First-principles data

## K2ZnCr2O8·2H2O (C2/c, monoclinic)
r2SCAN results
electron band mass: 6.30 mₑ

## SrMnInCl5 (C2/c)
r2SCAN+U+rVV10 results
Mn 3d PDOS per atom integrated over occupied states: 5.2
occupied Mn 3d band center relative to the valence band maximum: -3.02 eV
In 5s PDOS per atom integrated over occupied states: 2.0
occupied In 5s band center relative to the valence band maximum: -1.66 eV
In 5p PDOS per atom integrated over occupied states: 0.7
Cl 3p PDOS per atom integrated over occupied states: 5.7

## Cu(O2)F (Pmn2_1, orthorhombic)
r2SCAN results
elastic constant C44: 67.3 GPa
elastic constant C55: 31.9 GPa
elastic constant C66: 10.7 GPa

## Cr(Se2O5)(HSeO3) (Pnma, orthorhombic)
r2SCAN+U results
average Bader volume of Cr: 7.6 Å3
average Bader volume of H: 2.7 Å3
average Bader volume of Se: 16.8 Å3
average Bader volume of O: 15.7 Å3